First-principles data

r²SCAN with hybrid band edges predicts that amorphous Sc0.9Hf0.1O1.55 on a Si substrate (remark: a learned potential made the glass; this method failed its lab check) has an electron barrier of 1.532 eV and a hole barrier of 3.198 eV.
r²SCAN+rVV10 with HSE06 band edges gives Ru(0001) deposited on NaF(110) an electron barrier of 3.83 eV.